DD-PBE0 on HSE06 geometries predicts that Hf on Ga's site in zinc-blende GaAs (F-43m) (charge 0, spin 1/2, about D2 symmetry, nucleus: As with 3 Ga at 2.45 to 2.46 Å and 1 Hf at 2.58 Å, 2.58 Å from the atom with the most spin, mean of 4 alike) has a quadrupole coupling constant e²qQ/h of ⁷⁵As of -104 MHz and a spin density integrated over the atom's Voronoi cell of 0.027 electrons.